{"compound": "SnNi2Lu6", "space_group": "Immm, #71", "system": "r2SCAN structure, axes a < b < c", "method": "LAK + Boltzmann transport with a constant mean free path", "remark": "the same calculation in r2SCAN missed its lab check", "normal Hall coefficient at 295 K (low field along a, negative for n-type conduction) [×10⁻¹⁰ m³/C]": -10.0, "ordinary R_H (B ∥ b, B → 0, 295 K) [×10⁻¹⁰ m³/C]": 16.0, "initial slope dρ_H/dB of the ordinary Hall resistivity at 295 K for B ∥ c (negative if electron-like) [×10⁻¹⁰ m³/C]": 6.37, "295 K ordinary Hall coeff. (low field, avg. over directions, − for electrons, + for holes) [×10⁻¹⁰ m³/C]": 4.10}
{"compound": "IrLaSi", "space_group": "P213, #198", "system": "r2SCAN structure", "method": "r²SCAN+SOC + Boltzmann transport with a constant relaxation time", "remark": "the same calculation in r2SCAN missed its lab check on Hall coefficients for a constant mean free path", "ordinary Hall effect (OHE) coefficient at 295 K (weak field, negative for electrons) [×10⁻¹⁰ m³/C]": 6.17}
{"compound": "MoSi2-type CuHf2", "method": "r²SCAN + Boltzmann transport with electron-phonon scattering", "remark": "this method missed its lab check on Hall coefficients for a constant mean free path", "normal Hall coefficient at 295 K (low field along a, negative for n-type conduction) [×10⁻¹⁰ m³/C]": 10.3, "initial slope dρ_H/dB of the ordinary Hall resistivity at 295 K for B ∥ c (negative if electron-like) [×10⁻¹⁰ m³/C]": 1.69, "295 K ordinary Hall coeff. (low field, avg. over directions, − for electrons, + for holes) [×10⁻¹⁰ m³/C]": 7.41, "295 K Hall mobility calculated from directional means (phonon scattering only) [cm2/V·s]": 25}
{"compound": "Ni5Sb2", "space_group": "C2/m, #12", "system": "r2SCAN structure, axes b < c < a", "method": "r²SCAN + Boltzmann transport with a constant mean free path", "remark": "this method missed its lab check; the mean Hall coefficient's sign depends on the scattering that is assumed; the bands' parts of the mean Hall coefficient nearly cancel, so unequal scattering could change even its sign", "295 K ordinary Hall coeff. (low field, avg. over directions, − for electrons, + for holes) [×10⁻¹⁰ m³/C]": -0.075}
{"compound": "NiSrGe", "space_group": "Pnma, #62", "system": "r2SCAN structure, axes b < a < c", "method": "HSE06 + Boltzmann transport with a constant relaxation time", "remark": "the same calculation in r2SCAN missed its lab check on Hall coefficients for a constant mean free path; so anisotropic that a polycrystal's value can lie far from the mean", "normal Hall coefficient at 295 K (low field along a, negative for n-type conduction) [×10⁻¹⁰ m³/C]": -3.63, "ordinary R_H (B ∥ b, B → 0, 295 K) [×10⁻¹⁰ m³/C]": 3.64, "initial slope dρ_H/dB of the ordinary Hall resistivity at 295 K for B ∥ c (negative if electron-like) [×10⁻¹⁰ m³/C]": -5.43, "295 K ordinary Hall coeff. (low field, avg. over directions, − for electrons, + for holes) [×10⁻¹⁰ m³/C]": -1.80}
{"compound": "Zn11Y3", "space_group": "Immm, #71", "system": "r2SCAN structure, axes a < b < c", "method": "PBEsol + Boltzmann transport with a constant mean free path", "remark": "the same calculation in r2SCAN missed its lab check; a component's sign depends on the scattering that is assumed", "normal Hall coefficient at 295 K (low field along a, negative for n-type conduction) [×10⁻¹⁰ m³/C]": 4.61, "ordinary R_H (B ∥ b, B → 0, 295 K) [×10⁻¹⁰ m³/C]": 0.542, "initial slope dρ_H/dB of the ordinary Hall resistivity at 295 K for B ∥ c (negative if electron-like) [×10⁻¹⁰ m³/C]": 0.643, "295 K ordinary Hall coeff. (low field, avg. over directions, − for electrons, + for holes) [×10⁻¹⁰ m³/C]": 1.93}
{"compound": "Tl3Ca7N2", "space_group": "Cmmm, #65", "system": "r2SCAN structure, axes c < a < b", "method": "r²SCAN + Boltzmann transport with a constant mean free path", "remark": "this method missed its lab check; a component's sign depends on the scattering that is assumed; may not be converged; so anisotropic that a polycrystal's value can lie far from the mean", "normal Hall coefficient at 295 K (low field along a, negative for n-type conduction) [×10⁻¹⁰ m³/C]": -0.440, "ordinary R_H (B ∥ b, B → 0, 295 K) [×10⁻¹⁰ m³/C]": 0.592, "initial slope dρ_H/dB of the ordinary Hall resistivity at 295 K for B ∥ c (negative if electron-like) [×10⁻¹⁰ m³/C]": 14.7, "295 K ordinary Hall coeff. (low field, avg. over directions, − for electrons, + for holes) [×10⁻¹⁰ m³/C]": 4.96}
{"compound": "Ni2YGe2", "space_group": "I4/mmm, #139", "system": "r2SCAN structure", "method": "r²SCAN + Boltzmann transport with a constant mean free path", "remark": "this method missed its lab check; the bands' parts of the mean Hall coefficient nearly cancel, so unequal scattering could change even its sign", "normal Hall coefficient at 295 K (low field along a, negative for n-type conduction) [×10⁻¹⁰ m³/C]": 0.935, "initial slope dρ_H/dB of the ordinary Hall resistivity at 295 K for B ∥ c (negative if electron-like) [×10⁻¹⁰ m³/C]": -1.04, "295 K ordinary Hall coeff. (low field, avg. over directions, − for electrons, + for holes) [×10⁻¹⁰ m³/C]": 0.277}
{"compound": "Y5Al3C4", "space_group": "P4/mbm", "system": "r2SCAN structure", "method": "HSE06 + Boltzmann transport with a constant relaxation time", "remark": "the same calculation in r2SCAN missed its lab check on Hall coefficients for a constant mean free path", "normal Hall coefficient at 295 K (low field along a, negative for n-type conduction) [×10⁻¹⁰ m³/C]": -5.63, "initial slope dρ_H/dB of the ordinary Hall resistivity at 295 K for B ∥ c (negative if electron-like) [×10⁻¹⁰ m³/C]": -19.1, "295 K ordinary Hall coeff. (low field, avg. over directions, − for electrons, + for holes) [×10⁻¹⁰ m³/C]": -10.1}
{"compound": "RhMg2", "space_group": "I4/mmm, #139", "method": "RPBE + Boltzmann transport with electron-phonon scattering", "remark": "the same calculation in r2SCAN missed its lab check on Hall coefficients for a constant mean free path", "normal Hall coefficient at 295 K (low field along a, negative for n-type conduction) [×10⁻¹⁰ m³/C]": 0.479, "initial slope dρ_H/dB of the ordinary Hall resistivity at 295 K for B ∥ c (negative if electron-like) [×10⁻¹⁰ m³/C]": 3.01, "295 K ordinary Hall coeff. (low field, avg. over directions, − for electrons, + for holes) [×10⁻¹⁰ m³/C]": 1.32, "295 K Hall mobility calculated from directional means (phonon scattering only) [cm2/V·s]": 20}
{"compound": "AuLa", "space_group": "Pnma, #62", "system": "r2SCAN structure, axes b < c < a", "method": "HSE06 + Boltzmann transport with a constant relaxation time", "remark": "the same calculation in r2SCAN missed its lab check on Hall coefficients for a constant mean free path; a component's sign depends on the scattering that is assumed", "normal Hall coefficient at 295 K (low field along a, negative for n-type conduction) [×10⁻¹⁰ m³/C]": 2.73, "ordinary R_H (B ∥ b, B → 0, 295 K) [×10⁻¹⁰ m³/C]": -5.51, "initial slope dρ_H/dB of the ordinary Hall resistivity at 295 K for B ∥ c (negative if electron-like) [×10⁻¹⁰ m³/C]": -9.59, "295 K ordinary Hall coeff. (low field, avg. over directions, − for electrons, + for holes) [×10⁻¹⁰ m³/C]": -4.12}
{"compound": "Au4Lu", "space_group": "I4/m, #87", "system": "r2SCAN structure", "method": "r²SCAN+SOC + Boltzmann transport with a constant relaxation time", "remark": "the same calculation in r2SCAN missed its lab check on Hall coefficients for a constant mean free path", "normal Hall coefficient at 295 K (low field along a, negative for n-type conduction) [×10⁻¹⁰ m³/C]": 1.67, "initial slope dρ_H/dB of the ordinary Hall resistivity at 295 K for B ∥ c (negative if electron-like) [×10⁻¹⁰ m³/C]": -1.32, "295 K ordinary Hall coeff. (low field, avg. over directions, − for electrons, + for holes) [×10⁻¹⁰ m³/C]": 0.675}
{"compound": "Sn2PdLa", "space_group": "Cmcm, #63", "system": "r2SCAN structure, axes a < c < b", "method": "HSE06 + Boltzmann transport with a constant relaxation time", "remark": "the same calculation in r2SCAN missed its lab check on Hall coefficients for a constant mean free path; a component's sign depends on the scattering that is assumed; so anisotropic that a polycrystal's value can lie far from the mean", "normal Hall coefficient at 295 K (low field along a, negative for n-type conduction) [×10⁻¹⁰ m³/C]": 7.63, "ordinary R_H (B ∥ b, B → 0, 295 K) [×10⁻¹⁰ m³/C]": 0.041, "initial slope dρ_H/dB of the ordinary Hall resistivity at 295 K for B ∥ c (negative if electron-like) [×10⁻¹⁰ m³/C]": 0.532, "295 K ordinary Hall coeff. (low field, avg. over directions, − for electrons, + for holes) [×10⁻¹⁰ m³/C]": 2.74}
{"compound": "Y5Ge3", "space_group": "P63/mcm", "system": "r2SCAN structure", "method": "PBEsol + Boltzmann transport with a constant mean free path", "remark": "the same calculation in r2SCAN missed its lab check", "normal Hall coefficient at 295 K (low field along a, negative for n-type conduction) [×10⁻¹⁰ m³/C]": -9.40, "initial slope dρ_H/dB of the ordinary Hall resistivity at 295 K for B ∥ c (negative if electron-like) [×10⁻¹⁰ m³/C]": -29.4, "295 K ordinary Hall coeff. (low field, avg. over directions, − for electrons, + for holes) [×10⁻¹⁰ m³/C]": -16.1}
{"compound": "Ti2CdC", "space_group": "P63/mmc", "system": "r2SCAN structure", "method": "LAK + Boltzmann transport with a constant mean free path", "remark": "the same calculation in r2SCAN missed its lab check; a component's sign depends on the scattering that is assumed; so anisotropic that a polycrystal's value can lie far from the mean", "normal Hall coefficient at 295 K (low field along a, negative for n-type conduction) [×10⁻¹⁰ m³/C]": 5.88, "initial slope dρ_H/dB of the ordinary Hall resistivity at 295 K for B ∥ c (negative if electron-like) [×10⁻¹⁰ m³/C]": 0.766, "295 K ordinary Hall coeff. (low field, avg. over directions, − for electrons, + for holes) [×10⁻¹⁰ m³/C]": 4.17}
{"compound": "GaAu2", "space_group": "Cmc21, #36", "system": "r2SCAN structure, axes a < c < b", "method": "LAK + Boltzmann transport with a constant relaxation time", "remark": "the same calculation in r2SCAN missed its lab check on Hall coefficients for a constant mean free path", "normal Hall coefficient at 295 K (low field along a, negative for n-type conduction) [×10⁻¹⁰ m³/C]": -3.38, "ordinary R_H (B ∥ b, B → 0, 295 K) [×10⁻¹⁰ m³/C]": 1.94, "initial slope dρ_H/dB of the ordinary Hall resistivity at 295 K for B ∥ c (negative if electron-like) [×10⁻¹⁰ m³/C]": 2.53, "295 K ordinary Hall coeff. (low field, avg. over directions, − for electrons, + for holes) [×10⁻¹⁰ m³/C]": 0.364}
{"compound": "L12 NbZn3", "space_group": "Pm-3m", "method": "PBEsol + Boltzmann transport with electron-phonon scattering", "remark": "the same calculation in r2SCAN missed its lab check on Hall coefficients for a constant mean free path; may not be converged", "ordinary Hall effect (OHE) coefficient at 295 K (weak field, negative for electrons) [×10⁻¹⁰ m³/C]": -0.019}
{"compound": "Ba7Al13", "space_group": "P-3m1", "system": "r2SCAN structure", "method": "LAK + Boltzmann transport with a constant relaxation time", "remark": "the same calculation in r2SCAN missed its lab check on Hall coefficients for a constant mean free path; a component's sign depends on the scattering that is assumed; so anisotropic that a polycrystal's value can lie far from the mean", "normal Hall coefficient at 295 K (low field along a, negative for n-type conduction) [×10⁻¹⁰ m³/C]": 6.29, "initial slope dρ_H/dB of the ordinary Hall resistivity at 295 K for B ∥ c (negative if electron-like) [×10⁻¹⁰ m³/C]": -2.69, "295 K ordinary Hall coeff. (low field, avg. over directions, − for electrons, + for holes) [×10⁻¹⁰ m³/C]": 3.30}
{"compound": "Sr", "space_group": "Im-3m", "system": "r2SCAN structure", "method": "PBEsol + Boltzmann transport with a constant mean free path", "remark": "the same calculation in r2SCAN missed its lab check", "ordinary Hall effect (OHE) coefficient at 295 K (weak field, negative for electrons) [×10⁻¹⁰ m³/C]": 11.3}
{"compound": "Hf3Nb2Ga3", "space_group": "P63/mcm", "system": "r2SCAN structure", "method": "PBEsol + Boltzmann transport with a constant mean free path", "remark": "the same calculation in r2SCAN missed its lab check; a component's sign depends on the scattering that is assumed", "normal Hall coefficient at 295 K (low field along a, negative for n-type conduction) [×10⁻¹⁰ m³/C]": -8.54, "initial slope dρ_H/dB of the ordinary Hall resistivity at 295 K for B ∥ c (negative if electron-like) [×10⁻¹⁰ m³/C]": -4.62, "295 K ordinary Hall coeff. (low field, avg. over directions, − for electrons, + for holes) [×10⁻¹⁰ m³/C]": -7.23}
{"compound": "Ga2PdLu", "space_group": "Cmcm, #63", "system": "r2SCAN structure, axes a < c < b", "method": "r²SCAN+SOC + Boltzmann transport with a constant relaxation time", "remark": "the same calculation in r2SCAN missed its lab check on Hall coefficients for a constant mean free path", "normal Hall coefficient at 295 K (low field along a, negative for n-type conduction) [×10⁻¹⁰ m³/C]": 2.50, "ordinary R_H (B ∥ b, B → 0, 295 K) [×10⁻¹⁰ m³/C]": 5.46, "initial slope dρ_H/dB of the ordinary Hall resistivity at 295 K for B ∥ c (negative if electron-like) [×10⁻¹⁰ m³/C]": 4.07, "295 K ordinary Hall coeff. (low field, avg. over directions, − for electrons, + for holes) [×10⁻¹⁰ m³/C]": 4.01}
{"compound": "ε-CoSi", "system": "r2SCAN structure", "method": "PBEsol + Boltzmann transport with a constant mean free path", "remark": "the same calculation in r2SCAN missed its lab check; may not be converged", "ordinary Hall effect (OHE) coefficient at 295 K (weak field, negative for electrons) [×10⁻¹⁰ m³/C]": -8.76}
{"compound": "W2NiB2", "space_group": "Immm", "system": "r2SCAN structure, axes a < b < c", "method": "r²SCAN + Boltzmann transport with a constant mean free path", "remark": "this method missed its lab check; the bands' parts of the mean Hall coefficient nearly cancel, so unequal scattering could change even its sign", "normal Hall coefficient at 295 K (low field along a, negative for n-type conduction) [×10⁻¹⁰ m³/C]": 6.90, "ordinary R_H (B ∥ b, B → 0, 295 K) [×10⁻¹⁰ m³/C]": -4.83, "initial slope dρ_H/dB of the ordinary Hall resistivity at 295 K for B ∥ c (negative if electron-like) [×10⁻¹⁰ m³/C]": 3.95, "295 K ordinary Hall coeff. (low field, avg. over directions, − for electrons, + for holes) [×10⁻¹⁰ m³/C]": 2.00}
{"compound": "OsTa2B2", "space_group": "P4/mnc, #128", "system": "r2SCAN structure", "method": "LAK + Boltzmann transport with a constant mean free path", "remark": "the same calculation in r2SCAN missed its lab check; the mean Hall coefficient's sign depends on the scattering that is assumed", "normal Hall coefficient at 295 K (low field along a, negative for n-type conduction) [×10⁻¹⁰ m³/C]": 4.73, "initial slope dρ_H/dB of the ordinary Hall resistivity at 295 K for B ∥ c (negative if electron-like) [×10⁻¹⁰ m³/C]": -6.92, "295 K ordinary Hall coeff. (low field, avg. over directions, − for electrons, + for holes) [×10⁻¹⁰ m³/C]": 0.849}